DFT results

[r²SCAN] Na3Sr3Zn3Bi2As [Imm2]: average bond length from As to its 8 closest atoms = 3.189 Å